formula, system, theory, remark, isotropic ⁷⁵As hyperfine coupling a [MHz], axial ⁷⁵As hyperfine coupling b (A∥ = a + 2b) [MHz]
gallium monoarsenide (GaAs), "Sn–vacancy defect pair (Sn_Ga–Vac_Ga), charge 0, spin 1, about Cs symmetry, nucleus: As with 4 Ga at 2.45 to 2.48 Å, 6.84 Å from the atom with the most spin, mean of 2 alike", r²SCAN on HSE06 geometries, probably depends on the cell's size; the isotropic part lacks core polarization; in a test radical the isotropic part was over 25% off the all-electron value, 9.07, 8.55
4H-carborundum, "As–Mg defect pair (As_Si–Mg_Si), 4H polytype, charge 0, spin 1/2, on the quasi-cubic site of Si and the quasi-cubic site of Si, about C1 symmetry, nucleus: As with 4 C at 1.86 to 1.93 Å, part of the defect, 5.01 Å from the atom with the most spin", PBEsol on HSE06 geometries, the isotropic part lacks core polarization; in a test radical the isotropic part was over 25% off the all-electron value, 1.24, 1.31